Calculated properties

crystal, space group, theory, result
Tl2Mg3Se4, Ibam, r2SCAN+rVV10, formation energy per atom -1.05 eV per atom
CaMgTe2, Pna2_1, PBE, calculated energy gap 1.90 eV